Formula; System; Method; Remark; O 1s BE shift (initial state only) vs. mean O BE of the defect-free film [eV]; Defect-induced initial-state shift in the O 1s binding energy of the same atom [eV]
low-density amorphous InGaZnO4 (5.53 g/cm³); "O atom (bonded to 2 Ga and 1 Zn; 3.69 Å from the defect) at interstitial H (charge -1; as H on metal; nearest metals Zn at 1.6 Å, Ga at 2.0 Å, Zn at 3.0 Å, Zn at 3.1 Å and In at 3.2 Å)"; r²SCAN; "not checked against measurements; a learned potential made the glass; usually not the lowest form at this charge; without the cell's charged background, about 0.2 eV higher per unit of positive charge; with the core hole its sign may differ"; -0.18; -0.17